Calculated properties

When antisite carbon on the silicon sublattice paired with the hydrogen interstitial (C_Si–H_i) in zinc-blende SiC (in its lowest form at each charge) is calculated with DD-r2SCAN (remark: not checked against measurements), the lowest of the three principal elastic dipole components, charge +1, Fermi level pinned to the VBM (positive = lattice dilation) is -13.8 eV, the intermediate principal value of the force dipole tensor (elastic dipole, positive for dilation of the crystal) in the +1 charge state, EF at the valence band top is -13.8 eV and the largest principal value of the elastic dipole tensor in charge state +1 with the Fermi level at the VBM (positive for lattice expansion) is 11.7 eV.